Computed values

formula  symmetry  system  theory  remark  effective mass of electrons [m0]  experimental value
Zn3InAlSe6  R3, No. 146  -  PBEsol  -  0.13  -
alpha-cadmium diphosphide  -  under an applied pressure of 2 GPa  HSE06  -  0.48  -
HgCoC4N4Se4  I-4, No. 82  +1.6% biaxial (001) strain at constant perpendicular cell length  HISS  -  4.41  -
C9H9ClN2O2  P-1, No. 2  (001) biaxial strain, ε = +0.8%  LDA  doubtful  2.74  -
K2Li2HfS4  C2/m, No. 12  under +2.25% shear between [010] and [001]  r2SCAN  doubtful  0.55  -
Al8PAs3Sb4  C2, No. 5  uniaxial strain ∥ [010]: +1.5%  PBEsol  -  0.33  -
C3H3ClN2O3  P21/m, No. 11  -  rVV10  -  3.79  -
Li9BiSb2  Immm, No. 71  (001) biaxial strain, ε = +1.5%  GLLB-SC  doubtful  0.35  -
ScInS3  P2/m, No. 10  -  r2SCAN  -  0.43  -
Rb2TeCl4Br2  I4/mmm, No. 139  -  r2SCAN  -  0.53  -
NaLiMgZrSe4  P2/m, No. 10  -  AK13  doubtful  0.67  -
CB4Cl6O  R3m  +4.5% shear strain between [11-20] and [0001]  LDA  doubtful: the result may have an error that comes from the set-up or the analysis  1.93  -
PbZnOTe  P63mc, No. 186  -  TM  doubtful: the cell isn't fully relaxed  0.34  -
LiCdBN2  I-4m2, No. 119  -  TASK  -  0.47  -
W2Mo2SeTe7  P3m1  +2% uniaxial strain along [1-100], other dimensions held  r²SCAN+rVV10  -  0.71  -
C2H6Hg2O6S2  C2/c, No. 15  under an applied pressure of 6 GPa  HSE06+D3(BJ)  -  0.70  -
K3TeO3F3  R3, No. 146  -  r²SCAN+D3(BJ)  -  0.77  -
C5H10N10O2  P-1, No. 2  under an applied pressure of 1 GPa  LDA  doubtful  5.47  -
MgCd2HgS4  I-42m, No. 121  uniaxial strain ∥ [100]: -0.8%  vdW-DF3-opt2  -  0.13  -
La2TaNbO8  C2, No. 5  (100) biaxial strain, ε = +0.8%  r2SCAN  -  2.68  -
Al2AsSb  R3m  -  LAK  doubtful  0.21  -
C2H6Cl5SeTa  Cmc21, No. 36  (001) biaxial strain, ε = -2%  rVV10  doubtful  4.07  -
B8 baria  -  -  r²SCAN+SOC  -  0.56  BaO (phase not stated): electron mass 0.86 m_e (500 to 700 K, polaron, Hall mobility)
Ga2Al3P5  R3m, No. 160  uniaxial strain ∥ [11-20]: +1.2%  PBEsol  -  0.35  -
CuAlF4  P-43m  at 4 GPa  PBEsol  -  0.52  -
LaLuO3 (lanthanum lutetium oxide)  R-3c, No. 167  -  PBEsol  -  0.60  -
NaBeSb  P4/nmm  on the lattice of NaBeAs  MS2  -  0.45  -
Na2AgBiS4  P-42c, No. 112  P-4 ordered phase, 67% dissimilar pairs  AM05  doubtful: the gap is so narrow that the bands may be inverted  1.42  -
Tl3AgH4  Imm2, No. 44  lattice fixed to that of Cs3AgH4  r2SCAN  -  0.55  -
CI4 (tetraiodomethane)  I-42m, No. 121  -  rVV10  -  0.63  -
SiBi4Te7  P-3m1, No. 164  -  LDA  -  0.12  -
CS2  P42/mnm  at 0.5 GPa  LDA  -  0.77  -